monoclinic HfO2 [P21/c], As on O's site, threefold O site, charge +1, As relaxed off the site, like an interstitial beside a vacancy by PBEsol (partly with r²SCAN force constants) + T-matrix (remark: not checked against measurements; the defect's scattering is probably a little low; a charged defect's resonance can depend on the cell's size; the host's anharmonic force constants fit less well than usual) → first (lowest) phonon-scattering resonance frequency, from phase shifts, whether sharp or broad 1.8 THz
HfN [Fm-3m], dissolved Ga, rich limits set by the pure elements or spontaneous vacancies, ignoring other compounds by RPBE on r²SCAN geometries (remark: the same calculation in r2SCAN missed its lab check) → equilibrium Ea for Hf-vacancy-assisted diffusion from the ground-state site, Hf-rich 3.79 eV, equilibrium activation energy for diffusion by the N vacancy mechanism, relative to its most stable site (Hf-rich limit) 3.05 eV, equilibrium activation energy for diffusion by the Hf vacancy mechanism, relative to its most stable site (N-rich limit) 2.85 eV, equilibrium Ea for N-vacancy-assisted diffusion from the ground-state site, N-rich 5.18 eV
ZrS₂ monolayer on a polar CuInP₂Se₆ monolayer, √3×√3 ZrS₂ on the Cu side of the 1×1 polar layer, rotated 30°, polar layer strained to match and polarized toward the interface by HSE06 on r²SCAN+rVV10 geometries (remark: not checked against measurements) → VBM relative to the vacuum level above, at Γ of the folded supercell Brillouin zone -6.075 eV, fraction of the VBM state localized on layer 1 from the bottom 100 %, fraction of the VBM state localized on layer 2 from the bottom 0.00 %, conduction band minimum at M of the folded supercell zone, referenced to the vacuum above -5.099 eV, share of the CBM partial charge density in layer 1 from the bottom 1 %, share of the CBM partial charge density in layer 2 from the bottom 99 %
glassy InGaZnO₄, Ga atom (bonded to 4 O; 3.79 Å from the defect) at an O vacancy with one H 3.5 Å away (charge -1; as H on metal; the missing O was bonded to 3 In and 1 Zn; the metals nearest to the vacant site are Zn at 1.5 Å, Zn at 1.7 Å, Zn at 1.8 Å, Zn at 2.4 Å and Zn at 3.2 Å) by HSE06 on r²SCAN geometries (remark: such values missed their lab check; a learned potential made the glass; metals trap two of the electrons, and in HSE06 such forms are almost never as stable as charge +1; includes a lasting rearrangement of the glass) → C_Q(⁷¹Ga) 11.2 MHz